Computed values

Q: What does PBE give for the (010) surface of B27 titanium monosilicide (3.6 Å film)?
A: The density of states within about 0.2 eV of the Fermi level is 0.823 states/eV per atom.

Q: What does PBE give for the (100) surface of orthorhombic WTaO4 [Cmmm, no. 65] (7.0 Å film)?
A: The density of states within about 0.2 eV of the Fermi level is 0.673 states/eV per atom.